DFT results

Compound; Space group; Case; Functional; Remark; Result
SiH3Cl adsorbed on Ru/Si-terminated CsCl-type RuSi(110) precovered with 13.4 O per nm²; -; 0.97 nm² of surface per periodic cell; rev-vdW-DF2; "this method missed its lab check on clean surfaces; the surface itself rearranges; the layer rearranges into a lower form than its reference; it may split as it lands; an adsorbed state may be short-lived; the layer has a lower arrangement that the search missed; may include a further rebuilding of the surface; it binds differently on the clean surface"; change in adsorption energy from the clean surface (positive if weaker) 1.34 eV
shorted MIM capacitor with a wurtzite Al0.67Sc0.33N(0001) dielectric and Pt(111) electrodes; -; N = 8 cation planes, ordered alloy, minority cation in zigzag chains, fcc Pt strained to the film, abrupt monodomain model, Ta monolayer substituted for the interfacial electrode plane at the top, polarization directed toward the bottom interface; r²SCAN+rVV10; "not checked against measurements; an electrode reconstructed"; "out-of-plane zero-field polarization of the structure in the film's middle (counted from the layered hexagonal structure) 113.7 μC/cm²; electric displacement field in the film's middle 117.9 μC/cm²; out-of-plane strain in the film's middle (relative to the bulk at the same in-plane lattice) 1.0 %"
H interstitial in amorphous In-Nb-O (In:Nb = 5:1); -; q = -1, H–In = 1.79 Å, H–Nb = 2.13 Å, nearest O at 2.51 Å from H; r2SCAN; "a learned potential made the glass; this method's wavenumbers just missed their lab check"; "highest harmonic wavenumber of H 1587 cm-1; Bader charge of H -0.47 e"
c-boron nitride; -; Ti(B) defect, charge 0, spin 1/2, about D2d symmetry, nucleus: N with 3 B at 1.52 to 1.53 Å and 1 Ti at 1.85 Å, 1.85 Å from the atom with the most spin, mean of 4 alike; DD-PBE0 on HSE06 geometries; -; "isotropic ¹⁴N hyperfine coupling a -3.45 MHz; axial ¹⁴N hyperfine coupling b (A∥ = a + 2b) 0.53 MHz; quadrupole coupling eQVzz/h of ¹⁴N -2.77 MHz; net spin on the atom (in its Voronoi cell) 0.015 electrons"
monoclinic HfO2(001) film with TaN(001) top and bottom electrodes; -; "Hf atom (bonded to 5 O at 1.99 to 2.25 Å and 1 Cl at 2.52 Å; bonded to the added Cl; 3.5 Å into the monoclinic HfO2(001) from the electrode's outer plane) at Cl on O's site (2.2 Å into the monoclinic HfO2(001) from the electrode's outer plane) in a stack"; r2SCAN; "one small model of the interface; the stack has a lower, rebuilt form"; "Bader charge of Hf (ground state) 2.62 e; gain of electrons on the atom with a core hole (in the bands within about 1 eV of the Fermi level) 0.73"
reaction Ti(N(CH3)2)2Cl2* + H* → Ti(N(CH3)2)Cl2* + HN(CH3)2* on Al-terminated Al3Ti(110) precovered with 17.1 H per nm²; -; 1.4 nm² of surface per periodic cell; harmonic transition-state theory on rev-vdW-DF2; "this method missed its lab check on clean surfaces' barriers; the layer rearranges into a higher form than its reference, and a lower one may exist; the surface itself rearranges; the search may have missed a lower arrangement of the layer; may be too fast, as any rise to the separated fragments isn't counted"; "log10 of the forward rate constant in s⁻¹ (200 °C, per site at unit coverages) -1.6; log10 of the forward rate constant in s⁻¹ (300 °C, per site at unit coverages) 1.0; log10 of the forward rate constant in s⁻¹ (400 °C, per site at unit coverages) 2.7"
boundary diffusion of H in fcc Au along the Σ11 (113)[1-10] symmetric tilt boundary; -; -; RPBE; the same calculation in r2SCAN missed its lab check; segregation energy from its most stable site in bulk Au (negative if bound) -0.21 eV
pentatitanium trisilicide; P6_3/mcm; vacancy-mediated Hf diffusion, substitutional on the Ti site, paired with V_Ti; optB86b-vdW on r²SCAN geometries; "not checked against measurements; a structure wasn't relaxed in its final electronic state; activation energies built on it missed their lab check"; "migration barrier (along [001]) 2.78 eV; upper bound on the migration barrier (in all three dimensions) 3.61 eV; top of the highest hop in which the guest moves (above the lowest guest-vacancy pair) 2.68 eV"
shorted capacitor of tetragonal (P4mm) BaTiO3 (001) on SrO-ended SrRuO3(001) and under Ir(001); -; 17 cation planes, TiO2-terminated, cubic perovskite SrRuO3 and fcc Ir electrodes strained to the film, abrupt single-domain model, P down after spontaneous switching from P up; PBEsol on r²SCAN+rVV10 geometries; "not checked against measurements; sensitive to spin; a band edge is near the Fermi level in r2SCAN+rVV10, so carriers may spill into the film"; out-of-plane electric field in the film (negative if it opposes the polarization) -0.9 MV/cm
cadmium telluride; F-43m; stretched equally in all directions within (100), thickness unconstrained; r2SCAN; past the first instability in r2SCAN; "strain energy (at 20% biaxial strain) 240.5 meV/atom; strain energy (at 22% biaxial strain) 289.5 meV/atom; strain energy (at 24% biaxial strain) 342.6 meV/atom; strain energy (at 25% biaxial strain) 369.9 meV/atom; strain energy (at 26% biaxial strain) 397.0 meV/atom"
amorphous In-Ga oxide (In:Ga = 1:5); -; "O atom (bonded to 4 Ga; 2.86 Å from the defect) at an O vacancy holding one H (charge +1; as H on metal; the missing O was bonded to 3 Ga; nearest metals Ga at 1.8 Å, Ga at 2.0 Å, Ga at 2.1 Å, Ga at 3.1 Å and Ga at 3.6 Å)"; LAK on r²SCAN geometries; "such values missed their lab check; a learned potential made the glass"; quadrupole coupling C_Q of ¹⁷O -4.86 MHz
gallium(III) nitride; P6_3mc; substitutional Y on the Ga site at a pure-edge threading dislocation (b = a), Burgers vector 1/3⟨11-20⟩, line along [0001], glide plane (1-100), core structure: 5/7 ring, one defect per 10.4 Å of line; dielectric-dependent r²SCAN hybrid on r²SCAN geometries; the same calculation in r2SCAN missed its lab check in Si; binding energy to the dislocation (positive if they attract, charge 0) 1.94 eV
reaction Ir(EtCp)(chd)* → Ir(EtCp)* + chd* on Ir(111) precovered with 5.6 CO per nm²; -; 1.61 nm² cell, chd: 1,3-cyclohexadiene; rev-vdW-DF2; "this method missed its lab check on clean surfaces' barriers; the barrier may be too high, as the path starts above the reactants' lowest state; the clean surface's value is doubtful; DFT didn't follow the whole path"; energy of the transition state less that on the clean surface, both relative to the gas 0.77 eV
polar orthorhombic (Pca21) ZrO2 with Er on 6.25% of the cation sites and compensating vacancies on 1.56% of the O sites; -; (111) film at 0% biaxial strain, one quasi-random Zr30Er2O63 cell, lowest unconstrained path found for polarization reversal in 32 formula units; PBEsol; not checked against measurements; switching barrier 27.9 meV per formula unit
Re; No. 194; substitutional Sn atom; r2SCAN; -; "Bader charge of Sn 0.32 e; magnetic moment of Sn 0 μB; relaxation volume 4.5 Å³; shortest Sn-Re distance 2.80 Å"
amorphous InZnO_x (In/Zn = 2/1); -; "O atom (of a hydroxyl; neighbours Zn at 1.96 Å (which has 4 O), In at 2.18 Å (6 O); H at 0.979 Å; 0.98 Å from the defect) at interstitial H (charge +1; as a hydroxyl; nearest metals Zn at 2.4 Å, Zn at 2.5 Å, In at 2.6 Å, Zn at 2.6 Å and Zn at 3.0 Å)"; r²SCAN ΔSCF; "a learned potential made the glass; without the cell's charged background, about 0.2 eV higher per unit of positive charge"; core-level O 1s binding-energy shift (relative to its element's mean in the defect-free film) 1.47 eV